Computed values

Q: What does HSE06, of the electrons alone, at long wavelengths give for ScLu3O6 [R-3, #148]?
A: The refractive index is 1.917 and the n_max − n_min is 0.020.